Calculations on As₂S₃ (diarsenic trisulfide) (P2₁/m, monoclinic) (on the lattice of Sb2S3) with LDA (remark: doubtful) yield a mean electron mass of 0.18 electron masses. Calculations on RuTlNaF₆ (F-43m, cubic) with r2SCAN yield an energy of formation of -2.19 eV per atom. Calculations on BiAgS (P1, triclinic) (at 8 GPa) with PBEsol yield a density of 9.657 g/cm³, a mean distance to the nearest neighbour of 2.597 Å, a shortest distance from Ag to its first shell of neighbours of 2.490 Å, a longest distance from Ag to its first shell of neighbours of 2.743 Å and a change in volume of -19.75 %. With optPBE-vdW, we obtain for Ni₂Co₂Fe₃Mn (Amm2, orthorhombic) (at 20 GPa) a density of states within about 0.2 eV of the Fermi level of 1.170 states/eV per atom, a spin polarisation near the Fermi level of 25.19 % and a largest spin moment on one atom of 2.031 μB. Calculations on Al₃Ag₃Y₃SrBa₂ (Imm2, orthorhombic) (on the lattice of Ba2SrY3Ag3In3) with HSE06 yield a calculated band gap of 0.00 eV. With MACE-MPA-0 (machine-learned potential), we obtain for Nb₅Ta₃N₈ (P-6m2, hexagonal) (P-6m2 order with 19% unlike pairs) (remark: without LO-TO splitting) a top optical phonon of 568 cm⁻¹. Calculations on AlCo₅ (P-62m, hexagonal) (at 8 GPa) with PBEsol+SOC yield a calculated band gap of 0.00 eV. Calculations on Cd3Be2S5 (Imm2) with HSE06 yield a calculated band gap of 2.92 eV. Calculations on CuAl6 (C2/m) (at 15 GPa) with PBEsol yield a density of states within about 0.2 eV of the Fermi level of 0.308 states/eV per atom. With HSEsol, we obtain for C₂N₂ (ethanedinitrile) (Pbca, orthorhombic) (+2% biaxial strain in the (001) plane) a calculated smallest direct gap of 6.232 eV. With r2SCAN, we obtain for PbGeSeO₆ (P312, trigonal) (+1.5% uniaxial strain along [0001]) a volume of 13.0 Å³ per atom. With rev-vdW-DF2, we obtain for AsOF (P2₁, monoclinic) (+1% biaxial strain in the (010) plane) a hole mass (harmonic mean over directions) of 1.935 m_e, an energy relative to the unstrained cell of -0.069 meV/atom and a mean in-plane stress, positive in tension of 0.275 GPa. With PBEsol, we obtain for CoAg4Ni3 (Pm) (remark: doubtful) a density of states within about 0.4 eV of the Fermi level of 1.096 states/eV per atom and a largest spin moment on one atom of 1.795 μB. Calculations on HfNi2Si2 (I4/mmm) (-1.5% uniaxial strain along [100]) with PBEsol+DMFT yield a largest lasting moment of a d shell in the paramagnet of 0.056 μB, a largest instantaneous moment of a d shell of 0.962 μB and a mass enhancement of the quasiparticles of 1.137. With vdW-DF2, we obtain for WMo3Se8 (P-6m2) a volume of 23.4 Å³ per atom. With r2SCAN, we obtain for SnGe3Pb10 (R3m) a volume of 37.0 Å³ per atom. With PBEsol, we obtain for Nb5VRhNi (Pmm2) a volume of 15.7 Å³ per atom. Calculations on Ti₂FeS₄ (F-43m, cubic) with LDA yield a density of states within about 0.4 eV of the Fermi level of 0.924 states/eV per atom and a largest spin moment on one atom of 2.353 μB. With HSE06, we obtain for Co₄SiGe (Pmc2₁, orthorhombic) (remark: doubtful: the cell isn't fully relaxed) a net moment of 0.96 μB per atom. With r2SCAN, we obtain for Al₆Cu₃Co (P3m1, trigonal) a density of states within about 0.2 eV of the Fermi level of 0.173 states/eV per atom. Calculations on α-CTa₂ (at 5 GPa) with r2SCAN yield a change in volume of -1.750 %. With MACE-MPA-0 (machine-learned potential), we obtain for Ti3Si5C8 (P3m1) (remark: without LO-TO splitting) a top optical phonon of 771 cm⁻¹. With BEEF-vdW, we obtain for CrNiSb₂ (P6₃/mmc, hexagonal) (on the lattice of NiWSb2) a net moment of 0.73 μB per atom. With SCAN, we obtain for Ti₅Zr₂C₃N₄ (R3m, rhombohedral) (remark: doubtful: it includes the strain energy of another functional's geometry) an energy of formation of -1.54 eV per atom. With rVV10, we obtain for Nb2SSeTe2 (P3m1) (P3m1 order with 20% unlike pairs) a density of states within about 0.4 eV of the Fermi level of 0.760 states/eV per atom and an energy relative to the P3m1 order with 0% unlike pairs of -1.957 meV/atom. With PET-OMat-S (machine-learned potential), we obtain for RuCo2PtRh2Al6 (Pmm2) a bulk modulus of 183 GPa. With r²SCANh, we obtain for Cd5BeS3Te3 (Cm) a calculated smallest direct gap of 1.743 eV. Calculations on AgY3As2Te2 (P-4m2) with r2SCAN yield a mean electron mass of 1.06 electron masses. With SevenNet-l3i5 (machine-learned potential), we obtain for WMn₃O₈ (P2, monoclinic) (remark: not the ground state) a lowest optical phonon at the zone centre (negative if imaginary) of 121.2 cm⁻¹. With rVV10, we obtain for C₆H₂B₂Cl₂Se₄ (P-1, triclinic) (-1% biaxial strain in the (001) plane) (remark: doubtful) a hole mass (harmonic mean over directions) of 2.578 m_e. With r2SCAN, we obtain for Ga₂Pd₂U (I4/mmm, tetragonal) a net moment of 0.00 μB per atom. With r2SCAN, we obtain for Ni₂Ru₂CoRh (Cm, monoclinic) (at 16 GPa) a density of states within about 0.4 eV of the Fermi level of 1.124 states/eV per atom, a spin polarisation near the Fermi level of -7.88 % and a largest spin moment on one atom of 1.927 μB.